Calculated properties

TiN (100), bare, reaction [C4H9S]* + AlHMe2 → Me* + [C4H9S]AlHMe (AlHMe2 = hydridodimethylaluminium) at a full inhibitor layer of butanethiol (bound by BuSH → C4H9S* + ½ H2; 5.6 per nm²), 1.78 nm² of surface per supercell
functional: r2SCAN+rVV10
remark: not checked against measurements; in the adsorbed product the ligand only bridges to the surface; other bonds change too; the reference layer relaxed to a lower form
reaction energy (from the separated reactants to the adsorbed products): -0.01 eV

amorphous SiO<sub>2</sub> with a methylated surface, used as a model of SiOCH, having 2.8 Si-CH<sub>3</sub> and 1.4 OH per square nanometer, reaction [C4H12NSi]* + Ru(cymene)(chd) → [C4H12NSi]Ru(cymene)* + chd (Ru(cymene)(chd) = (1,3-cyclohexadiene)(p-cymene)ruthenium) at a full inhibitor layer of bis(dimethylamino)dimethylsilane (bound by SiMe2(NMe2)2 + H* → SiC4H12N* + C2H7N; 0.7 per nm²), 1.45 nm² periodic slab, gas held at 10 Pa
functional: transition-state theory on HSE06-D3(BJ)//r2SCAN+rVV10
remark: not checked against measurements; from a constrained structure, not a true saddle; one patch of a glass that a learned potential made; the products lie above the transition state; the slab may have a lower form; the top may be a constrained point on the way into the layer; with estimated vibrations
log10 of the net rate per site in s⁻¹, ignoring competing reactions (150 °C): -23.7
log10 of the net rate per site in s⁻¹, ignoring competing reactions (250 °C): -19.6
log10 of the net rate per site in s⁻¹, ignoring competing reactions (350 °C): -16.9

Si(100)-(2×1), with one H on each dimer atom, carrying the product of Si-H* + Mo(NMe2)4 → Si-Mo(NMe2)3* + HNMe2, reaction Mo(NMe2)3* + H2 → MoH(NMe2)2* + HNMe2, 1.18 nm² of surface per supercell
functional: HSE06-D3(BJ)//r2SCAN+rVV10
remark: not checked against measurements; a lower path may exist; the precursor's own reaction is doubtful
activation barrier (from the adsorbed state): 1.04 eV
transition-state energy (relative to the separated reactants): 0.91 eV

clean (110) facet of W, reaction HfCp(OMe)3 → Hf(C5H5)(OMe)2* + OMe* (HfCp(OMe)3 = (cyclopentadienyl)trimethoxohafnium) at a full inhibitor layer of butanethiol (bound by BuSH → C4H9S* + ½ H2; 6.1 per nm²), less one molecule per cell,, 1.48 nm² periodic slab, gas held at 10 Pa
functional: transition-state theory on rev-vdW-DF2//r2SCAN+rVV10
remark: not checked against measurements; from a constrained structure, not a true saddle; the inhibitors move aside, over an unknown barrier; the reference layer relaxed to a lower form; with estimated vibrations
log10 of the rate constant of the reaction from the adsorbed state in s⁻¹ (250 °C): -31.2

amorphous HfO2 with 6.7 OH per nm², carrying the product of O-H* + Ru(cymene)(chd) → O-Ru(cymene)(chd·H)*, reaction Ru(cymene)(chd·H)* + H2 → RuH(cymene)(chd·H)* + H* (with that H on an atom that held the fragment), 1.19 nm² cell, gas at 10 Pa
functional: transition-state theory on optB88-vdW//r2SCAN+rVV10
remark: not checked against measurements; a by-product's leaving isn't counted; a lower path may exist; a product has no bond to the surface, and might desorb; one patch of a glass that a learned potential made; other bonds change too; with estimated vibrations
log10 of the net rate per site in s⁻¹, ignoring competing reactions (150 °C): -13.1
log10 of the net rate per site in s⁻¹, ignoring competing reactions (250 °C): -9.8
log10 of the net rate per site in s⁻¹, ignoring competing reactions (350 °C): -7.6
log10 of the net rate per site in s⁻¹, ignoring competing reactions (450 °C): -7.1

bare cubic TaN(100), distorted, reaction MoCl5 → MoCl4* + Cl* at a full inhibitor layer of (dimethylamino)trimethylsilane (bound by SiMe3(NMe2) → SiC5H14N* + ½ H2; 1.9 per nm²), less one molecule per cell,, 1.54 nm² cell, gas at 10 Pa
functional: transition-state theory on optB88-vdW//r2SCAN+rVV10
remark: not checked against measurements; its electronic state is in doubt; the ideal slab's distortion is peculiar to this cell; with estimated vibrations
Arrhenius activation energy of the reaction from the adsorbed state (400 °C): 0.74 eV
log10 of the rate constant of the reaction from the adsorbed state in s⁻¹ (400 °C): 7.6
log10 of the reverse rate constant in s⁻¹ (400 °C): 6.6
log10 of the forward rate per site in s⁻¹, ignoring the reverse reaction (400 °C): 4.1

amorphous Ta<sub>2</sub>O<sub>5</sub> surface bearing 4.7 OH groups per nm², H2 adsorbed on a full inhibitor layer of ethanol (bound by EtOH + OH* → C2H5O* + H2O; 4.7 per nm²), 1.27 nm² of surface per supercell
functional: transition-state theory on optB88-vdW//r2SCAN+rVV10
remark: r2SCAN+rVV10 missed its lab check on layers' densities and losses; one patch of a glass that a learned potential made; the slab has a lower form
Arrhenius activation energy of molecular desorption (250 °C): 0.03 eV
log10 of the rate constant of molecular desorption in s⁻¹ (150 °C): 12.4
log10 of the rate constant of molecular desorption in s⁻¹ (250 °C): 12.5
log10 of the rate constant of molecular desorption in s⁻¹ (350 °C): 12.5
log10 of the rate constant of molecular desorption in s⁻¹ (450 °C): 12.5

wurtzite CoO(0001) with 5.7 bridging OH per nm² (a model of cobalt's native oxide), reaction Ru(tmm)(CO)3 → C7H5O3Ru* + H* (by C-H scission; Ru(tmm)(CO)3 = tricarbonyl(trimethylenemethane)ruthenium) at a full inhibitor layer of ethanol (bound by EtOH + OH* → C2H5O* + H2O; 5.7 per nm²), 1.40 nm² cell
functional: HSE06-D3(BJ)//r2SCAN+rVV10
remark: not checked against measurements; an unconfirmed saddle; the inhibitors move aside, over an unknown barrier
transition-state energy (relative to the separated reactants): 2.48 eV
activation barrier (from the adsorbed state): 2.85 eV
shift of the transition-state energy by the inhibitor (inhibited less uninhibited surface, each at its best site): 2.22 eV

clean (110) facet of Mo, reaction MoO2Cl2 → MoO2Cl* + Cl* at a full inhibitor layer of tris(dimethylamino)(methyl)silane (bound by SiMe(NMe2)3 → SiC5H15N2* + C2H6N*; 1.3 per nm²), less one molecule per cell,, 1.54 nm² periodic slab, gas held at 10 Pa
functional: transition-state theory on r2SCAN+rVV10
remark: not checked against measurements; an upper limit; with estimated vibrations
log10 of the reaction probability per collision (400 °C): 0.0

clean (0001) facet of Ru, reaction HfCp2Me2 → C12H15Hf* + H* (by C-H scission; HfCp2Me2 = bis(cyclopentadienyl)dimethylhafnium) at a full inhibitor layer of 3-hexyne (bound by hexyne → C6H9* + ½ H2; 3.2 per nm²), less one molecule per cell,, 1.57 nm² of surface per supercell
functional: r2SCAN+rVV10
remark: not checked against measurements
transition-state energy (relative to the separated reactants): 1.10 eV
activation barrier (from the adsorbed state): 1.70 eV
shift of the transition-state energy by the inhibitor (inhibited less uninhibited surface, each at its best site): 2.49 eV
reaction energy (from the separated reactants to the adsorbed products): 0.59 eV

clean (111) facet of Cu, reaction C8H18O3P* → C8H17* + HO3P* at a full inhibitor layer of octylphosphonic acid (bound by OctPO3H2 → PC8H18O3* + ½ H2; 5.4 per nm²), 1.48 nm² of surface per supercell
functional: transition-state theory on optB88-vdW//r2SCAN+rVV10
remark: r2SCAN+rVV10 missed its lab check on layers' densities and losses; a higher saddle may lie on the way; a surface atom is also pulled from its site; an unconfirmed saddle; other bonds change too; with estimated vibrations
log10 of the rate constant of the forward reaction in s⁻¹ (250 °C): -10.4

model Ru native oxide: disordered RuO<sub>2</sub> overlayer on Ru(0001), 3.8 OH per nm², reaction HfCl4 → HfCl3* + Cl* at a full inhibitor layer of 3-hexyne (bound by hexyne → C6H10*; 0.6 per nm²), 1.57 nm² periodic slab, gas held at 10 Pa
functional: transition-state theory on rev-vdW-DF2//r2SCAN+rVV10
remark: not checked against measurements; its electronic state is in doubt; one patch of a glass that a learned potential made; with estimated vibrations
Arrhenius activation energy of the reaction from the adsorbed state (250 °C): 0.36 eV
log10 of the rate constant of the reaction from the adsorbed state in s⁻¹ (250 °C): 9.6
log10 of the reverse rate constant in s⁻¹ (250 °C): 12.6
log10 of the forward rate per site in s⁻¹, ignoring the reverse reaction (250 °C): 4.1